compound	system	theory	remark	core-level Hf 4f7/2 binding-energy shift (relative to the substrate's own line) [eV]	initial-state part of the Hf 4f7/2 shift (relative to the substrate's own line) [eV]	final-state (screening) part of the Hf 4f7/2 shift (relative to the substrate's own line) [eV]
hydroxylated m-HfO₂(1̄11) with 2.3 terminal OH, 2.3 bridging OH and 2.3 H₂O per nm²	surface Hf atom (bonded to 6 O, and to 2 F of the adsorbate; 1.6 Å below the adsorbate-free surface's top heavy atom) beside reacted F2 (split into 2 × F (on Hf)), coverage 0.76 per nm²	r²SCAN ΔSCF on r²SCAN+rVV10 geometries	its lab check passed, but had no case like this; other products may be lower; less sure for a transition metal in a compound	0.28	-0.03	0.31